Simulation summary

DFT-PBE run on corundum-type Ti2O3 in R-3c finished: ρ = 4.525 g/cc, average nearest-neighbor distance = 2.022 angstrom, lattice constant a = 5.105 angstrom, length of lattice vector c = 14.02 angstrom, average distance from the Ti site to its 6 nearest neighbors = 2.051 angstrom; vs experiment: density 4.6 g/cm³ (hexagonal, theoretical density), a = 5.15, c = 13.61 Å (α-Al2O3 type)